At the HSE level, Au on Si's site next to Sb on Si's site in diamond cubic Si [Fd-3m] (charge +1, spin 1/2, about Cs symmetry, nucleus: Sb with 3 Si at 2.53 to 2.54 Å and 1 Au at 2.61 Å, part of the defect, 4.08 Å from the atom with the most spin) (remark: the ground state is unsure) shows an electric quadrupole coupling eQV_zz/h of the antimony-121 nucleus of 267 MHz, an electric field gradient asymmetry parameter of 0.04, an atomic spin population (Voronoi partitioning) of 0.014 electrons, a spin-up minus spin-down s occupation in the atom's PAW sphere of -0.001 electrons, a p-projected spin magnetization within the atom's PAW sphere of 0.002 electrons and an integrated d spin density inside the atomic PAW sphere of 0.004 electrons.